Computed values

We ran r²SCAN on the TlYS2 (11-20) surface (R-3m) (d_slab = 7.9 Å) and found that its mean nearest-neighbour distance is 2.741 Å, its slab thickness between the outermost nuclei is 6.075 Å and its shortest interatomic distance is 2.588 Å.
We ran GGA-PBEsol on a film with its surfaces parallel to the (111) planes of iron (approximately 12 Å thick, with Mn on the outermost Fe sites) and found that its mean nearest-neighbour distance is 2.352 Å, its height difference Δz between the highest and lowest atoms is 11.17 Å and its shortest interatomic distance between a substituted site and the remainder of the film is 2.418 Å.
We ran r²SCAN on the CsLiS (11-20) surface (P63/mmc) (d_slab = 6.4 Å) and found that its mean nearest-neighbour distance is 2.639 Å, its slab thickness between the outermost nuclei is 5.022 Å and its shortest interatomic distance is 2.216 Å.
When the anatase hafnium oxide (001) surface (d_slab = 13.1 Å) is calculated with GGA-PBEsol, the mean nearest-neighbour distance is 2.049 Å, the slab thickness between the outermost nuclei is 11.45 Å and the shortest interatomic distance is 2.042 Å.
We ran GGA-PBE on the (100) surface of CdSn2O3 (C2/m) (4.6 Å film) and found that its mean nearest-neighbour distance is 2.108 Å, its slab thickness between the outermost nuclei is 3.087 Å and its shortest interatomic distance is 2.014 Å.
We ran GGA-PBE on the hcp copper (0001) surface (d_slab = 8.4 Å) (remark: doubtful) and found that its mean nearest-neighbour distance is 2.564 Å.
We ran GGA-PBEsol on a (0001) film of Pt2Ga3 (about 10 Å thick, with Ge for the outermost Ga) and found that its mean nearest-neighbour distance is 2.575 Å, its height difference Δz between the highest and lowest atoms is 8.908 Å and its shortest interatomic distance between a substituted site and the remainder of the film is 2.634 Å.
We ran r²SCAN on the Sc4AlN5 (010) surface (Immm) (d_slab = 6.6 Å) and found that its mean nearest-neighbour distance is 2.155 Å, its slab thickness between the outermost nuclei is 4.444 Å and its shortest interatomic distance is 2.026 Å.
We ran GGA-PBEsol on the O3-LiMoO2 (11-20) surface (d_slab = 5.5 Å) and found that its mean nearest-neighbour distance is 1.957 Å, its slab thickness between the outermost nuclei is 4.191 Å and its shortest interatomic distance is 1.897 Å.
When the PtCuAl3 (11-20) surface (P3m1) (d_slab = 8.5 Å) is calculated with GGA-PBE, the mean nearest-neighbour distance is 2.499 Å, the slab thickness between the outermost nuclei is 6.536 Å and the shortest interatomic distance is 2.461 Å.
When the ruthenium diboride (100) surface (Pmmn) (d_slab = 7.1 Å) is calculated with r²SCAN, the mean nearest-neighbour distance is 1.883 Å, the slab thickness between the outermost nuclei is 5.575 Å and the shortest interatomic distance is 1.713 Å.
We ran GGA-PBE on the (111) surface of Pd (Fm-3m) (6.8 Å film) and found that its mean nearest-neighbour distance is 2.790 Å, its slab thickness between the outermost nuclei is 4.567 Å and its shortest interatomic distance is 2.790 Å.